Simulation summary

Within r²SCAN+rVV10 with HSE06 band edges, Ag(111) on ZrO2(100) (polar orthorhombic hafnia type) is found to have an n-type Schottky barrier of 1.22 eV.

Within r²SCAN+rVV10, NbPd3(001) on top of GaAs(110) (remark: this method failed a lab check: work of separation) is found to have a work of separation per unit area of 2.52 J m⁻².